Computed values

Crystal  Space group  Case  Functional  Remark  Result
WSi$_{2}$  I4/mmm, no. 139  palladium diffusing by the vacancy mechanism, on W's site, paired with a vacancy of W, rich limits set by the pure elements or spontaneous vacancies, ignoring other compounds  r²SCAN  this method missed its lab check; may not be converged with the cell's size; an upper bound; diffusion in real samples may be far faster  activation energy of diffusion with equilibrium vacancies, W-rich 9.82 eV; activation energy of diffusion with equilibrium vacancies, Si-rich 8.89 eV
Zn/Co(0001) (single adatom)  -  unreacted with the surface  r2SCAN+rVV10  this method missed its lab check  energy gain on adsorption of an isolated atom, E(slab) + E(free atom) − E(adatom/slab) 1.76 eV
α-quartz SiO2(0001) with 9.7 geminal silanols per nm²  -  reaction O-H* + AlMe3 → O-AlMe2* + CH4 (first ligand exchange), 1.44 nm² cell  r2SCAN+rVV10  -  Bader charge on the reacting H atom in the transition state 0.47 e; Bader charge on the reacting Al atom in the transition state 2.43 e; Bader charge on the reacting C atom in the transition state -0.67 e
In-Ga-Zn oxide (amorphous, 2:3:1 metal atomic ratio)  -  O atom (of a hydroxyl; neighbours In at 2.19 Å (which has 6 O), In at 2.20 Å (6 O), In at 2.32 Å (5 O); H at 1.005 Å; 1.01 Å from the defect) at interstitial H (charge +1; as a hydroxyl; nearest metals Ga at 2.6 Å, Zn at 2.6 Å, In at 2.7 Å, In at 2.7 Å and In at 2.7 Å)  LAK with a full core hole on r2SCAN geometries  such values missed their lab check; a learned potential made the glass; the structure isn't a minimum in HSE06; includes a lasting rearrangement of the glass  O K-edge XAS onset shift vs. the same atom in the defect-free structure 1.89 eV; defect-induced shift of the same atom's O K-edge absorption centroid 0.91 eV
interstitial O near the interface of Al2O3 on As-terminated In0.5Ga0.5As(001)  -  0.4 Å into the In0.5Ga0.5As from interface 1, the upper As-terminated (001) face of In0.5Ga0.5As against Al2O3, bonded to 3 Al at charge 0, bonded to 3 Al at charge -2  HISS  one site in one model; one charge is only metastable; the defect moves or rebonds away from this site; its depth differs with its charge; the same calculation in HSE06 missed its lab check  thermodynamic charge transition level ε(0/-1) referenced to the In$_{0.5}$Ga$_{0.5}$As valence band maximum -0.89 eV
6-layer stack of BN in Ab Ca Bc Ca Ab Bc stacking  -  sites lettered from the bottom, anions in capitals  r2SCAN+rVV10  not checked against measurements  mean electrostatic potential at the atomic positions in layer 2 referenced to that in layer 1 (bottom layer counted first) -93.8 mV; sheet density of electrons donated by layer 1 to layer 2 above 2.95 ×10¹² cm⁻²; mean electrostatic potential at the atomic positions in layer 3 referenced to that in layer 2 (bottom layer counted first) -118.6 mV; sheet density of electrons donated by layer 2 to layer 3 above 3.25 ×10¹² cm⁻²; mean electrostatic potential at the atomic positions in layer 4 referenced to that in layer 3 (bottom layer counted first) 121.5 mV; sheet density of electrons donated by layer 3 to layer 4 above -3.28 ×10¹² cm⁻²
non-crystalline In-Zn oxide of metal composition In:Zn = 1:5  -  O atom (bonded to 4 Zn; 3.21 Å from the defect) at interstitial H (charge +1; as a hydroxyl; nearest metals Zn at 2.4 Å, Zn at 2.5 Å, Zn at 2.5 Å, Zn at 2.6 Å and Zn at 2.6 Å)  r²SCAN  such values missed their lab check; a learned potential made the glass; includes a lasting rearrangement of the glass; the sign means little, as η is near 1  ¹⁷O quadrupolar coupling constant C_Q 2.44 MHz; asymmetry parameter η of the electric field gradient tensor 0.96
atomic Cl adsorbed on Ni/Si-terminated NiSi(111) precovered with 7.8 Ni per nm²  -  1.16 nm² cell  RPBE//rev-vdW-DF2  the same calculation in rev-vdW-DF2 missed its lab check on clean surfaces  adsorption energy ΔE$_{ads}$ (exothermic negative) -3.51 eV; shift in adsorption energy vs. the clean surface (positive if weaker) -0.07 eV
(0001)-oriented α-Al$_{2}$O$_{3}$ with a hydroxylated surface (15.3 bridging OH sites/nm²)  -  gain peak (mostly the symmetric C-H stretch of CH2 bonded to two C) in the infrared difference spectrum (after less before, reacting groups only, field normal to the surface, 20 cm-1 line width) of the step Ru(chd)(CO)3 → Ru(chd)(CO)2* + CO (chd = 1,3-cyclohexadiene), 1.4 nm² cell  r2SCAN+rVV10  such values missed their lab check in r2SCAN+rVV10; the product may have lower forms  wave number (harmonic) 2999 1/cm
ordered In$_{0.5}$Al$_{0.5}$P  P$\bar{4}$m2, no. 115  hydrogen at the phosphorus position (HP)  DD-RSH-CAM  -  (2+/0) charge transition level above the VBM 0.82 eV; (2+/0) charge transition level below the CBM 1.56 eV; (0/−) charge transition level above the VBM 1.77 eV; (0/−) charge transition level below the CBM 0.61 eV
Al$_{2}$SiO$_{5}$ in non-crystalline form  -  reaction Si-O + H2 → Si-H + H-O of one molecule with one Si-O bond, at one 1.62 Å bond picked as typical, with the attacked Si bonded to 5 O, and the leaving O to 1 Si and 2 Al at angles of 93° and 132° to the bond, before the molecule comes  r2SCAN+rVV10  a learned potential made the glass  net charge on the attacked Si by Bader partitioning 3.24 e; Bader charge q(O) of the leaving atom -1.65 e
H-terminated diamond(100)-(2×1), one H per dimer atom  -  etch step (*C)2(*CH)CH + HCl(g) → (*C)2CHCl + *CH2 (HCl breaking the C-C dimer bond), 1.01 nm² cell  r2SCAN+rVV10  this method missed its lab check on barriers; a higher saddle may lie on the way; the saddle covers only a later part of the step; the saddle covers only part of the step  E$_{a}$,rev 0.36 eV
F-covered AlN(0001) (3 F per 4 topmost Al)  -  surface F atom (bonded to Al; 0.1 Å below the adsorbate-free surface's top heavy atom; one of 7 alike) beside intact adsorbed SiH2Cl2, coverage 1.00 per nm²  PBEsol ΔSCF on r2SCAN+rVV10 geometries  its lab check passed, but had no case like this; the slab has an unscreened polarization field; the slab's own field lowers the top's lines by roughly 0.55 eV against the substrate's; at best metastable, as a reacted form is lower; a bond of the surface opens  E$_{B}$(F 1s) (adsorbate-free surface E$_{vac}$ = 0, calibrated to one experimental line) 690.06 eV
AlSc  Pm$\bar{3}$m, no. 221  chromium diffusing by the vacancy mechanism, on Al's site, paired with a vacancy of Al  PBEsol on r2SCAN geometries  -  Cr magnetic moment at the saddle point 1.94 Bohr magnetons
a free-standing (101) film of 6 cation layers cut from anatase (I41/amd) TiO2  -  2×1 cell, bare, doped with 2 La for Ti and 1 O vacancy per 39 Å² cell, dopants in the second cation layer  r2SCAN on r2SCAN+rVV10 geometries  not checked against measurements  solution energy (taking up hexagonal La2O3 and giving off rutile TiO2) 0.432 eV per La; vacuum-level step change ΔΔE_vac (doped minus undoped, dopant side minus opposite side) -0.33 eV
β-Si$_{3}$N$_{4}$  -  aluminum at the silicon position complexed with carbon at the nitrogen position (AlSi–CN), in its lowest form at each charge  HSE06  the pair may not be bound; the supercell may bias an open shell's anisotropy; not checked against measurements  dΔE_f/dε for (001) in-plane biaxial strain (positive in tension), q = -1, ε$_{F}$ = 0 at the VBM -166 meV/%; strain sensitivity of the defect formation energy under [100] uniaxial tensile stress, signed minimum over orientations (q = -1, Fermi level at VBM) -58 meV/%; max. dE_f/dε over orientations (uniaxial stress ∥ [100], tensile ε > 0, q = -1, E$_{F}$ = E$_{VBM}$) -35 meV/%